compound  symmetry  system  functional  remark  top optical phonon [cm⁻¹]
In5AsSb4  R3m  on the lattice of Ga5AsSb4  PET-OMAD-S (machine-learned potential)  without LO-TO splitting  260
MgScPtAg  F4̄3m, no. 216  -  DFT-r2SCAN  without LO-TO splitting  267
Rb₂NaP  P6₃/mmc, no. 194  +1.5% biaxial strain in the (0001) plane, other dimensions held  DFT-r2SCAN  without LO-TO splitting  175
Hf₂ZnN  R3̄m, no. 166  -  DFT-HSE06  without LO-TO splitting  543
HgZn3S2Se2  Pm  +3% uniaxial strain along [100]  DFT-r2SCAN  without LO-TO splitting  312
CaLaZn3In  P3m1  on the lattice of BaLaZn3In  DFT-PBEsol  without LO-TO splitting  163
InGaBAlP4  Pm  -2.4% uniaxial strain along [001]  DFT-HSE06  without LO-TO splitting  663
cubic TiC  -  -0.75% uniaxial strain along [001]  DFT-HSE06  without LO-TO splitting  551